Calculations on ethylenediamine-assisted hydrolysis of the Si–C bond in the low-k organosilicate cluster model Si(OH)2F–CH3 in aqueous solution (3 further explicit waters, etchant at 1 mol/L, associative path) with B3LYP-D4/C-PCM (remark: this method missed its lab check) yield a Gibbs energy rise at 25 °C (between the two points that set ωB97M-V's barrier) of 137.1 kJ/mol.
Calculations on HF2⁻/NH4⁺ attack on the Si–O bond of Si(NH2)3–OSiH3 (SiON cluster model) in water (3 further explicit waters, etchant at 1 mol/L, its parts already together, associative path) with B3LYP-D4/C-PCM (remark: this method missed its lab check; probably overstates the barrier, as another protonated group would leave first) yield a Gibbs energy rise at 25 °C (between the two points that set ωB97M-V's barrier) of 94.2 kJ/mol.
With B3LYP-D4/C-PCM, we obtain for the aqueous cleavage of the Hf-O bond of Hf(OH)3-OHf(OH)3 (a cluster model of HfO2) by HF (4 further explicit waters, etchant at 1 mol/L, a path on which the metal first binds the new group) (remark: this method missed its lab check; the metal has fewer neighbors than in many solids, so may react far more easily than its film; the metal may hold too few waters; ωB97M-V's barriers on metals are below measured ones; forms with a further bridge, which can be much lower, were left out) a Gibbs energy rise at 25 °C (between the two points that set ωB97M-V's barrier) of 47.7 kJ/mol.
Calculations on the aqueous oxidation of the Si-H bond of Si(GeH3)3-H (a cluster model of SiGe) by H2O2 with F⁻ (3 further explicit waters, etchant at 1 mol/L, its parts already together, multistep oxidation) with B3LYP-D4/C-PCM (remark: this method missed its lab check) yield a Gibbs energy rise at 25 °C (between the two points that set ωB97M-V's barrier) of 133.1 kJ/mol.
With B3LYP-D4/C-PCM, we obtain for the aqueous reaction in which a water molecule, assisted by H3PO4, cleaves the Si-H bond of SiF3-H (3 further explicit waters, etchant at 1 mol/L, associative path) (remark: this method missed its lab check) a Gibbs energy rise at 25 °C (between the two points that set ωB97M-V's barrier) of 71.2 kJ/mol.
Calculations on the Si(OSiH3)2(OH)-OH + HF2⁻ + NH4⁺ reaction (aqueous, Si-O cleavage, SiO2 cluster model) (3 further explicit waters, etchant at 1 mol/L, its parts already together, associative path) with B3LYP-D4/C-PCM (remark: this method missed its lab check) yield a Gibbs energy rise at 25 °C (between the two points that set ωB97M-V's barrier) of 69.8 kJ/mol.
With B3LYP-D4/C-PCM, we obtain for the aqueous cleavage of the In-P bond of In(OH)2(H2O)-PH2 (a cluster model of InP) by acid hydrolysis with H3O⁺ (6 further explicit waters, etchant at 1 mol/L, hydrolysis) (remark: this method missed its lab check; the metal has fewer neighbors than in many solids, so may react far more easily than its film; the metal may hold too few waters; ωB97M-V's barriers on metals are below measured ones) a Gibbs energy rise at 25 °C (between the two points that set ωB97M-V's barrier) of 70.3 kJ/mol.
With B3LYP-D4/C-PCM, we obtain for the aqueous cleavage of the B-O bond of B(OH)2-OSi(OH)3 (a cluster model of borosilicate glass) by HF (6 further explicit waters, etchant at 1 mol/L, associative path) (remark: this method missed its lab check) a Gibbs energy rise at 25 °C (between the two points that set ωB97M-V's barrier) of 34.3 kJ/mol.
Calculations on the aqueous oxidation of the Si-Si bond of Si(OH)-Si at a corner of a ten-atom cage cut from silicon and capped with H, as on a (111) face (a cluster model of silicon) by H2SO5 (3 further explicit waters, etchant at 1 mol/L, its parts already together, multistep oxidation) with B3LYP-D4/C-PCM (remark: this method missed its lab check) yield a Gibbs energy rise at 25 °C (between the two points that set ωB97M-V's barrier) of 84.7 kJ/mol.
With B3LYP-D4/C-PCM, we obtain for zinc–oxygen bond breaking in Zn(OH)(H2O)2–OZn(OH)(H2O)2 on reaction with H3PO4 in water (cluster model of an oxide of indium, gallium, zinc or tin, for example IGZO or ITO) (3 further explicit waters, etchant at 1 mol/L, a path on which the metal first binds the new group) (remark: this method missed its lab check; the metal has fewer neighbors than in many solids, so may react far more easily than its film; the metal may hold too few waters; ωB97M-V's barriers on metals are below measured ones; forms with a further bridge, which can be much lower, were left out) a Gibbs energy rise at 25 °C (between the two points that set ωB97M-V's barrier) of 28.8 kJ/mol.
Calculations on the aqueous cleavage of the Ge-O bond of Ge(GeH3)3-OGeH3 (a cluster model of germanium's native oxide) by H2O2 (keeping its O-O bond) (3 further explicit waters, etchant at 1 mol/L, direct path with no adduct) with B3LYP-D4/C-PCM (remark: this method missed its lab check; rough, as its top isn't a saddle) yield a Gibbs energy rise at 25 °C (between the two points that set ωB97M-V's barrier) of 96.1 kJ/mol.
Calculations on Si(OH)2F–OSi(OH)3 + H2O (aqueous Si–O cleavage, SiO2 cluster model) (4 further explicit waters, in pure water, associative path) with B3LYP-D4/C-PCM (remark: this method missed its lab check) yield a Gibbs energy rise at 25 °C (between the two points that set ωB97M-V's barrier) of 47.6 kJ/mol.